DFT results

CaAlSiH [P3m1], evaluated at temperature T = 600 K by r2SCAN meta-GGA => grain-interior phonon thermal conductivity parallel to a at 100 nm grain size 3.7 W m-1 K-1, intragrain lattice thermal conductivity along b for a grain size of 100 nm 3.7 W m-1 K-1, lattice thermal conductivity κL of an individual 100 nm crystallite along the c axis 2.5 W m-1 K-1
BaNi(PO4)2 [P-3], evaluated at temperature T = 300 K by r2SCAN+U => grain-interior phonon thermal conductivity parallel to a at 100 nm grain size 4.4 W m-1 K-1, intragrain lattice thermal conductivity along b for a grain size of 100 nm 4.4 W m-1 K-1, lattice thermal conductivity κL of an individual 100 nm crystallite along the c axis 1.7 W m-1 K-1
alpha-silver antimony sulfide [C2/c], evaluated at temperature T = 300 K by r2SCAN meta-GGA => grain-interior phonon thermal conductivity parallel to a at 100 nm grain size 0.69 W m-1 K-1, intragrain lattice thermal conductivity along b for a grain size of 100 nm 0.47 W m-1 K-1, lattice thermal conductivity κL of an individual 100 nm crystallite along the c axis 0.68 W m-1 K-1
Dy3CuSnSe7 [P6_3], evaluated at temperature T = 600 K by r2SCAN meta-GGA => grain-interior phonon thermal conductivity parallel to a at 100 nm grain size 0.39 W m-1 K-1, intragrain lattice thermal conductivity along b for a grain size of 100 nm 0.39 W m-1 K-1, lattice thermal conductivity κL of an individual 100 nm crystallite along the c axis 0.42 W m-1 K-1
perovskite strontium cerate, evaluated at temperature T = 300 K by r2SCAN meta-GGA => grain-interior phonon thermal conductivity parallel to a at 100 nm grain size 1.7 W m-1 K-1, intragrain lattice thermal conductivity along b for a grain size of 100 nm 1.8 W m-1 K-1, lattice thermal conductivity κL of an individual 100 nm crystallite along the c axis 1.8 W m-1 K-1
Ca2GaRuO6 [P21/c], at 600 K by r2SCAN meta-GGA => grain-interior phonon thermal conductivity parallel to a at 100 nm grain size 3.1 W m-1 K-1, intragrain lattice thermal conductivity along b for a grain size of 100 nm 3.1 W m-1 K-1, lattice thermal conductivity κL of an individual 100 nm crystallite along the c axis 3.3 W m-1 K-1
Ba5SrTe6 [C2/m], at 300 K by r2SCAN+rVV10 => grain-interior phonon thermal conductivity parallel to a at 100 nm grain size 4.2 W m-1 K-1, intragrain lattice thermal conductivity along b for a grain size of 100 nm 3.7 W m-1 K-1, lattice thermal conductivity κL of an individual 100 nm crystallite along the c axis 4.2 W m-1 K-1
Ba3HfV2O9 [C2], evaluated at temperature T = 300 K by r2SCAN+U => grain-interior phonon thermal conductivity parallel to a at 100 nm grain size 3.5 W m-1 K-1, intragrain lattice thermal conductivity along b for a grain size of 100 nm 3.4 W m-1 K-1, lattice thermal conductivity κL of an individual 100 nm crystallite along the c axis 3.5 W m-1 K-1
MgTeO4 [P2_1/c], evaluated at temperature T = 600 K by r2SCAN meta-GGA => grain-interior phonon thermal conductivity parallel to a at 100 nm grain size 4.7 W m-1 K-1, intragrain lattice thermal conductivity along b for a grain size of 100 nm 6.3 W m-1 K-1, lattice thermal conductivity κL of an individual 100 nm crystallite along the c axis 8.3 W m-1 K-1
RbEu2F8 [C2/m], evaluated at temperature T = 300 K by r2SCAN meta-GGA (remark: metallic, and in good metals electrons carry most of the heat; the lattice part leaves out scattering by electrons, so may be too high) => grain-interior phonon thermal conductivity parallel to a at 100 nm grain size 2.0 W m-1 K-1, intragrain lattice thermal conductivity along b for a grain size of 100 nm 1.4 W m-1 K-1, lattice thermal conductivity κL of an individual 100 nm crystallite along the c axis 2.1 W m-1 K-1
SrTb2S4 [Pnma], evaluated at temperature T = 600 K by r2SCAN meta-GGA => grain-interior phonon thermal conductivity parallel to a at 100 nm grain size 0.58 W m-1 K-1, intragrain lattice thermal conductivity along b for a grain size of 100 nm 1.4 W m-1 K-1, lattice thermal conductivity κL of an individual 100 nm crystallite along the c axis 0.80 W m-1 K-1
BaCu2CoSe4 [Ama2], evaluated at temperature T = 300 K by r2SCAN meta-GGA (remark: metallic, and in good metals electrons carry most of the heat; the lattice part leaves out scattering by electrons, so may be too high) => grain-interior phonon thermal conductivity parallel to a at 100 nm grain size 1.1 W m-1 K-1, intragrain lattice thermal conductivity along b for a grain size of 100 nm 0.99 W m-1 K-1, lattice thermal conductivity κL of an individual 100 nm crystallite along the c axis 0.93 W m-1 K-1
BaSrAs4 [Pm], at 300 K by r2SCAN+rVV10 (remark: metallic, and in good metals electrons carry most of the heat; the lattice part leaves out scattering by electrons, so may be too high) => grain-interior phonon thermal conductivity parallel to a at 100 nm grain size 1.4 W m-1 K-1, intragrain lattice thermal conductivity along b for a grain size of 100 nm 3.2 W m-1 K-1, lattice thermal conductivity κL of an individual 100 nm crystallite along the c axis 0.92 W m-1 K-1
NiTi2O5 [C2/c], evaluated at temperature T = 600 K by r2SCAN+U => grain-interior phonon thermal conductivity parallel to a at 100 nm grain size 3.5 W m-1 K-1, intragrain lattice thermal conductivity along b for a grain size of 100 nm 3.5 W m-1 K-1, lattice thermal conductivity κL of an individual 100 nm crystallite along the c axis 4.3 W m-1 K-1
GaAlVF6 [P312], at 300 K by r2SCAN+U => grain-interior phonon thermal conductivity parallel to a at 100 nm grain size 1.7 W m-1 K-1, intragrain lattice thermal conductivity along b for a grain size of 100 nm 1.7 W m-1 K-1, lattice thermal conductivity κL of an individual 100 nm crystallite along the c axis 0.57 W m-1 K-1
Ag2AlTe3 [Cc], evaluated at temperature T = 300 K by r2SCAN+rVV10 (remark: metallic, and in good metals electrons carry most of the heat; the lattice part leaves out scattering by electrons, so may be too high) => grain-interior phonon thermal conductivity parallel to a at 100 nm grain size 0.81 W m-1 K-1, intragrain lattice thermal conductivity along b for a grain size of 100 nm 0.80 W m-1 K-1, lattice thermal conductivity κL of an individual 100 nm crystallite along the c axis 0.93 W m-1 K-1